DFT results

Crystal & Symmetry & System & Method & Remark & Result \\
\hline
MnFe5CoNi & Immm & neutral interstitial hydrogen atom (H_i), 32-atom cell & optPBE-vdW & - & density of states within about 0.4 eV of the Fermi level 1.101 states/eV per atom; spin polarisation near the Fermi level -8.53 %; net spin moment of the cell 67.33 μB; largest spin moment on one atom 2.516 μB \\
YMn2Ge2 & I4/mmm & neutral Y interstitial, 25-atom cell & DFT (LDA) & - & density of states within about 0.4 eV of the Fermi level 0.837 states/eV per atom; spin polarisation near the Fermi level -12.18 %; net spin moment of the cell 24.77 μB; largest spin moment on one atom 2.831 μB \\
ZrCu3 & C2/m & - & DFT-HSE06 & - & density of states within about 0.4 eV of the Fermi level 0.666 states/eV per atom \\
PdAl & P213 & - & rev-vdW-DF2 & - & density of states within about 0.4 eV of the Fermi level 0.273 states/eV per atom \\
Mg2FeGa3 & P63/mmc & - & r2SCAN+rVV10 & - & density of states within about 0.4 eV of the Fermi level 0.352 states/eV per atom; spin polarisation near the Fermi level -30.75 %; largest spin moment on one atom 2.247 μB \\
Rh3Ru5 & P2/m & - & DFT-PBEsol & - & density of states within about 0.4 eV of the Fermi level 1.034 states/eV per atom \\
W7Mo & R-3m & neutral Mo-on-W antisite (site 1 of 3), 32-atom cell & DFT-HSE06 & - & density of states within about 0.4 eV of the Fermi level 0.341 states/eV per atom \\
RhPt9Ni2 & P4/mmm & copper replacing nickel (Cu_Ni), 1 in 8 & DFT-r2SCAN & - & density of states within about 0.4 eV of the Fermi level 1.173 states/eV per atom; spin polarisation near the Fermi level -28.25 %; net spin moment of the cell 20.77 μB; largest spin moment on one atom 1.090 μB \\
Cu2Zn3 & Fdd2 & - & DFT-HSE06 & - & density of states within about 0.4 eV of the Fermi level 0.163 states/eV per atom \\
Mg2La8Ag4ZnCu & P2/m & - & optB88-vdW & - & density of states within about 0.4 eV of the Fermi level 1.089 states/eV per atom \\
Pt3Si & C2/m & silver replacing platinum (Ag_Pt) (site 2 of 3), 1 in 24 & r2SCAN+SOC & - & density of states within about 0.4 eV of the Fermi level 0.294 states/eV per atom \\
Sr2CaAu4Ga3 & P-4m2 & - & DFT-r2SCAN & - & density of states within about 0.4 eV of the Fermi level 0.463 states/eV per atom \\
Sc4Rh2AuCu & R-3m & - & DFT-r2SCAN & - & density of states within about 0.4 eV of the Fermi level 0.573 states/eV per atom \\
ordered Al0.5In0.5Bi2Se4 & P2/m & - & DFT-r2SCAN & doubtful: it relaxed to a cell whose proportions differ from the given one's by over 8% & density of states within about 0.4 eV of the Fermi level 0.357 states/eV per atom \\
YPd6Ga4 & P-6m2 & mercury replacing gallium (Hg_Ga) (9-fold site), 1 in 12 & AM05 & - & density of states within about 0.4 eV of the Fermi level 0.408 states/eV per atom \\
La3ScO & R-3m & sulfur replacing oxygen (S_O), 1 in 7 & SG4 & - & density of states within about 0.4 eV of the Fermi level 1.124 states/eV per atom \\
NbRu2Al & Fm-3m & W substituting for Nb, 1 in 8 & r2SCAN+rVV10 & - & density of states within about 0.4 eV of the Fermi level 0.234 states/eV per atom \\
LaRhSn3 & I4mm & neutral tin vacancy (V_Sn) (9-fold site), 25-atom cell & DFT-HSE06 & - & density of states within about 0.4 eV of the Fermi level 0.304 states/eV per atom \\
Co5PtAl8 & P2/m & - & GAM & - & density of states within about 0.4 eV of the Fermi level 0.619 states/eV per atom \\
NbPtS3Te & Pm & - & rVV10 & - & density of states within about 0.4 eV of the Fermi level 0.440 states/eV per atom; shear modulus (Hill average) 26.47 GPa; Young's modulus (Hill average) 67.26 GPa; Poisson's ratio (Hill average) 0.270 \\
Sn3Si4C3 & P1 & neutral Si vacancy (site 3 of 4), 30-atom cell & r2SCAN+D3(BJ)-ATM & doubtful: a label or description may not fit the structure that was computed & density of states within about 0.4 eV of the Fermi level 0.195 states/eV per atom \\
Au2Zn2In & P4/mbm & - & DFT-PBEsol & - & density of states within about 0.4 eV of the Fermi level 0.301 states/eV per atom \\
SrMg2Au4Al & R-3m & neutral Mg vacancy, 32-atom cell & DFT-r2SCAN & - & density of states within about 0.4 eV of the Fermi level 0.336 states/eV per atom \\
Ta6W5Mo & Immm & - & HISS & - & density of states within about 0.4 eV of the Fermi level 0.646 states/eV per atom \\
PtIn2 & Fm-3m & Au substituting for In, 1 in 16 & vdW-DF-cx & - & density of states within about 0.4 eV of the Fermi level 0.394 states/eV per atom \\
TaB & Fm-3m & - & DFT-PBEsol & - & density of states within about 0.4 eV of the Fermi level 0.201 states/eV per atom \\
Mg3Pt3Al2 & P63/mcm & indium replacing aluminum (In_Al), 1 in 8 & optB88-vdW & - & density of states within about 0.4 eV of the Fermi level 0.356 states/eV per atom \\
ordered HfS0.25Se1.5Te0.25 & P3m1 & iodine replacing selenium (I_Se) (site 6 of 6), 1 in 24 & HSE06+D3(BJ) & - & density of states within about 0.4 eV of the Fermi level 0.181 states/eV per atom \\
Ti5In2 & C2/m & - & GAM & - & density of states within about 0.4 eV of the Fermi level 1.181 states/eV per atom \\
Sr2RuZnO6 & C2/m & K substituting for Sr, 1 in 8 & BEEF-vdW & - & density of states within about 0.4 eV of the Fermi level 0.381 states/eV per atom; spin polarisation near the Fermi level 74.01 %; net spin moment of the cell 7 μB; largest spin moment on one atom 1.135 μB \\
Cu2ZnSnSe3Te & Cm & arsenic replacing tellurium (As_Te), 1 in 4 & rev-vdW-DF2 & - & density of states within about 0.4 eV of the Fermi level 0.270 states/eV per atom \\
Ti5Ir6Zn & C2/m & neutral Zn-on-Ti antisite (site 3 of 3), 24-atom cell & r2SCAN+D3(BJ) & - & density of states within about 0.4 eV of the Fermi level 0.481 states/eV per atom \\